Computed values

Compound & Space group & Functional & Average distance from the Sn site to its 12 nearest neighbors [Å] \\
\hline
monoclinic Ag2 Sn5 & C2/m, #12 & DFT (PBEsol) & 3.265 \\
monoclinic Ag6 Al1 Sn3 & Cm, #8 & DFT (PBEsol) & 3.087 \\